Computed values

Mg$_{3}$Zr$_{2}$Ga$_{3}$ (Pmmm), Cd$_{Mg}$ center (site 1 of 3), substituted fraction x = 1/12 by DFT-LDA => N(E) within ~0.4 eV of E$_{F}$ 0.352 states/eV per atom
As$_{3}$Te$_{4}$ (C2/m) by rev-vdW-DF2 => N(E) within ~0.4 eV of E$_{F}$ 0.308 states/eV per atom
Ti2PdN (R-3m), neutral Ti-on-Pd antisite, 28-atom cell by rev-vdW-DF2 (remark: doubtful: the average over energy may be far from the value at the Fermi level itself, and can even change the other way) => N(E) within ~0.4 eV of E$_{F}$ 0.716 states/eV per atom
Ba$_{2}$CuO$_{2}$F$_{2}$ (I4/mmm), neutral Vac$_{Ba}$ center, 35-atom supercell by GGA-PBEsol => N(E) within ~0.4 eV of E$_{F}$ 0.359 states/eV per atom
Yb$_{2}$SnGe$_{2}$ (P4/mbm) by HSE06 hybrid DFT => N(E) within ~0.4 eV of E$_{F}$ 0.353 states/eV per atom
Ta$_{9}$Mo (C2/m) by HSE06 hybrid DFT => N(E) within ~0.4 eV of E$_{F}$ 0.977 states/eV per atom
Sc5Ir3 (P63/mcm), neutral Ir vacancy, 32-atom cell by GGA-PBEsol => N(E) within ~0.4 eV of E$_{F}$ 0.859 states/eV per atom
Sc$_{2}$Rh$_{4}$ZnSn (R$\bar{3}$m) by r2SCAN meta-GGA => N(E) within ~0.4 eV of E$_{F}$ 0.290 states/eV per atom